Sb2S3 (C2/m), Pb substituting for Sb (3-fold site), 1 in 12
functional: r2SCAN+D3(BJ)
remark: doubtful
net spin moment of the cell: 0.498 μB
largest spin moment on one atom: 0.042 μB

Cd2SeTe (R3m), selenium-site antimony (Sb(Se)), 1-in-7 replacement
functional: LAK
net spin moment of the cell: 1 μB
largest spin moment on one atom: 0.242 μB